Computed values

We ran HSE06 on MgZnNiO3 (P3m1) and found that its static dielectric constant is 14.5.
When PbSn$_{3}$O$_{8}$ (Cmmm, orthorhombic) is calculated with r²SCAN, the density is 7.61 g/cm³, the energy above competing phases is 10 meV/atom and the cohesive energy is 4.54 eV/atom.
We ran r²SCAN on a neutral Al vacancy defect (Vac$_{Al}$) in ReAlSi (P4/nmm, tetragonal) (in the aluminum-rich limit) and found that its formation energy is 2.46 eV.
We ran r²SCAN on the (110) ordered AlAs$_{0.5}$P$_{0.5}$ surface (Pmc2$_{1}$, orthorhombic) and found that its surface energy is 0.83 J/m².
We ran r²SCAN on the (101) Sc$_{2}$Os surface (I4/mcm, tetragonal) and found that its work function is 3.71 eV.
When Ca$_{5}$Ag$_{12}$ZnTe$_{12}$ (P$\bar{3}$1m, trigonal) is calculated with HSEsol, the formation energy is -0.71 eV per atom.
When RbMg$_{6}$(BF$_{4}$)F$_{12}$ (P$\bar{1}$, triclinic) is calculated with HSE06, the computed least direct gap is 8.74 eV.
When a substitutional N impurity at the O site (N$_{O}$) in Tl$_{2}$Ta$_{4}$O$_{11}$ (C2/c, monoclinic) is calculated with the study of a defect (r2SCAN, against HSE06's band edges, with one trapped carrier's self-interaction removed), the defect's formation energy in mid-gap, under the growth that favours it is 1.87 eV.